Calculated properties

| formula | theory | remark | BDE(0 K) [eV] |
|---|---|---|---|
| gas-phase dissociation GeHMe → GeH + CH3 | ωB97M-V//ωB97X-D3(BJ) | not checked against measurements | 2.69 |
| gas-phase dissociation Ru(MeCp) → Ru + MeCp | CCSD(T)//ωB97X-D3(BJ) | not checked against measurements; some of this molecule's thresholds have a large triples correction; an atom's spin-orbit lowering may be too small | 3.40 |
| gas-phase dissociation P(NMe2)2 → P(NMe2) + NMe2 | r2SCAN-D4//ωB97X-D3(BJ) | not checked against measurements | 2.63 |
| the gas-phase dissociation AsHF2 → AsF2 + H | B2GP-PLYP-D3(BJ)//ωB97X-D3(BJ) | not checked against measurements | 2.76 |